First-principles data

Al3Ti(110) slab with one Mg atom substituted at the Ti site 1.3 Å below its Al-terminated surface / rev-vdW-DF2 / height h of Mg above the top atoms of the bare surface -0.84 angstrom / Δr(Mg) relative to the lattice site 0.41 angstrom / nearest-neighbor Mg–Al distance 2.76 angstrom / net Bader charge of Mg 1.42 e / maximum displacement of the host atoms 0.24 angstrom
Mg_Ir defect 2.3 Å beneath the Al/Ir-terminated (110) surface of IrAl / rev-vdW-DF2 / height h of Mg above the top atoms of the bare surface -2.05 angstrom / Δr(Mg) relative to the lattice site 0.29 angstrom / nearest-neighbor Mg–Al distance 2.70 angstrom / nearest-neighbor Mg–Ir distance 2.75 angstrom / net Bader charge of Mg 1.51 e / maximum displacement of the host atoms 0.29 angstrom